With r2SCAN+rVV10, we obtain for the reaction Si-O + HBr → Si-Br + H-O of one molecule with one Si-O bond in organosilicate glass (SiCOH) with CH3/Si = 1/3 (Si30C10O55H30 model) (pre-reaction complex at one representative 1.63 Å Si–O bond, attacked Si coordinated by 3 O and 1 C, leaving O by 2 Si, Si–O–Si angle 144°) (remark: the glass is a bond-switching model) a distance from the attacked Si to the leaving O of 1.63 Å, a distance from the attacked Si to the molecule's Br of 3.64 Å, a distance from the molecule's Br to the transferred H of 1.43 Å and a distance from the leaving O to the transferred H of 3.39 Å.